Calculated properties

formula	symmetry	method	result
Zr3Al2	P4_2/mnm, No. 136	r²SCAN	rms displacement at 298 K (Zr, c) 0.092 Å; rms displacement at 298 K (Zr, perpendicular to c) 0.077 Å; rms displacement at 298 K (Al, c) 0.089 Å; rms displacement at 298 K (Al, perpendicular to c) 0.078 Å
AlSiAsSe	P3m1, No. 156	r2SCAN+rVV10	rms displacement at 298 K (Al, c) 0.123 Å; rms displacement at 298 K (Al, perpendicular to c) 0.100 Å; rms displacement at 298 K (Si, c) 0.119 Å; rms displacement at 298 K (Si, perpendicular to c) 0.094 Å; rms displacement at 298 K (As, c) 0.122 Å; rms displacement at 298 K (As, perpendicular to c) 0.092 Å
LiAgGa2Te4	I-4, No. 82	r2SCAN+rVV10	rms displacement at 298 K (Li, c) 0.179 Å; rms displacement at 298 K (Li, perpendicular to c) 0.163 Å; rms displacement at 298 K (Ag, c) 0.170 Å; rms displacement at 298 K (Ag, perpendicular to c) 0.165 Å; rms displacement at 298 K (Ga, c) 0.121 Å; rms displacement at 298 K (Ga, perpendicular to c) 0.126 Å
Dy3GaS6	Cmc2_1, No. 36	r²SCAN	rms displacement at 298 K (Dy, a) 0.084 Å; rms displacement at 298 K (Dy, b) 0.090 Å; rms displacement at 298 K (Dy, c) 0.084 Å; rms displacement at 298 K (Ga, a) 0.097 Å; rms displacement at 298 K (Ga, b) 0.090 Å; rms displacement at 298 K (Ga, c) 0.082 Å
ordered Ba0.5Ca0.5Ga2O4	Imm2, No. 44	r²SCAN	rms displacement at 298 K (Ga, a) 0.080 Å; rms displacement at 298 K (Ga, b) 0.072 Å; rms displacement at 298 K (Ga, c) 0.076 Å; rms displacement at 298 K (O, a) 0.103 Å; rms displacement at 298 K (O, b) 0.096 Å; rms displacement at 298 K (O, c) 0.098 Å
SrNi2F6	P-31m	r2SCAN+U	rms displacement at 298 K (Sr, c) 0.080 Å; rms displacement at 298 K (Sr, perpendicular to c) 0.099 Å; rms displacement at 298 K (Ni, c) 0.100 Å; rms displacement at 298 K (Ni, perpendicular to c) 0.085 Å; rms displacement at 298 K (F, c) 0.130 Å; rms displacement at 298 K (F, perpendicular to c) 0.118 Å
Cr2(PO4)(P2O7)	C2/c, No. 15	r2SCAN+U	rms displacement at 298 K (Cr, a) 0.063 Å; rms displacement at 298 K (Cr, b) 0.062 Å; rms displacement at 298 K (Cr, c) 0.060 Å; rms displacement at 298 K (P, a) 0.065 Å; rms displacement at 298 K (P, b) 0.062 Å; rms displacement at 298 K (P, c) 0.064 Å
beta-AlF3	-	r²SCAN	rms displacement at 298 K (Al, a) 0.064 Å; rms displacement at 298 K (Al, b) 0.064 Å; rms displacement at 298 K (Al, c) 0.062 Å; rms displacement at 298 K (F, a) 0.089 Å; rms displacement at 298 K (F, b) 0.089 Å; rms displacement at 298 K (F, c) 0.091 Å
MgIn4SnSe8	R3m	r2SCAN+rVV10	rms displacement at 298 K (Se, c) 0.141 Å; rms displacement at 298 K (Se, perpendicular to c) 0.120 Å
NiPt2Se6	C2/m, No. 12	r2SCAN+rVV10	rms displacement at 298 K (Ni, a) 0.102 Å; rms displacement at 298 K (Ni, b) 0.078 Å; rms displacement at 298 K (Ni, c) 0.086 Å; rms displacement at 298 K (Pt, a) 0.097 Å; rms displacement at 298 K (Pt, b) 0.068 Å; rms displacement at 298 K (Pt, c) 0.084 Å
Cs2Al2O(PO4)2	P-1, No. 2	r²SCAN	rms displacement at 298 K (P, a) 0.088 Å; rms displacement at 298 K (P, b) 0.106 Å; rms displacement at 298 K (P, c) 0.103 Å; rms displacement at 298 K (O, a) 0.130 Å; rms displacement at 298 K (O, b) 0.142 Å; rms displacement at 298 K (O, c) 0.137 Å
CsRbVS3	C2/m, No. 12	r2SCAN+rVV10	rms displacement at 298 K (Cs, a) 0.156 Å; rms displacement at 298 K (Cs, b) 0.157 Å; rms displacement at 298 K (Cs, c) 0.159 Å; rms displacement at 298 K (Rb, a) 0.150 Å; rms displacement at 298 K (Rb, b) 0.170 Å; rms displacement at 298 K (Rb, c) 0.149 Å
SrCrF4	I4/mcm	r2SCAN+U	rms displacement at 298 K (Sr, c) 0.091 Å; rms displacement at 298 K (Sr, perpendicular to c) 0.086 Å; rms displacement at 298 K (Cr, c) 0.083 Å; rms displacement at 298 K (Cr, perpendicular to c) 0.103 Å; rms displacement at 298 K (F, c) 0.125 Å; rms displacement at 298 K (F, perpendicular to c) 0.121 Å
Sr2CaBN3	P4/mmm, No. 123	r²SCAN	rms displacement at 298 K (Sr, c) 0.088 Å; rms displacement at 298 K (Sr, perpendicular to c) 0.086 Å; rms displacement at 298 K (Ca, c) 0.131 Å; rms displacement at 298 K (Ca, perpendicular to c) 0.107 Å; rms displacement at 298 K (B, c) 0.153 Å; rms displacement at 298 K (B, perpendicular to c) 0.082 Å
ordered BeSn0.5Si0.5P2	I-4, No. 82	r²SCAN	rms displacement at 298 K (Be, c) 0.088 Å; rms displacement at 298 K (Be, perpendicular to c) 0.089 Å; rms displacement at 298 K (Sn, c) 0.078 Å; rms displacement at 298 K (Sn, perpendicular to c) 0.076 Å; rms displacement at 298 K (Si, c) 0.074 Å; rms displacement at 298 K (Si, perpendicular to c) 0.075 Å
Ca4AsPO	I4mm	r²SCAN	rms displacement at 298 K (Ca, c) 0.104 Å; rms displacement at 298 K (Ca, perpendicular to c) 0.107 Å; rms displacement at 298 K (As, c) 0.077 Å; rms displacement at 298 K (As, perpendicular to c) 0.095 Å; rms displacement at 298 K (P, c) 0.081 Å; rms displacement at 298 K (P, perpendicular to c) 0.100 Å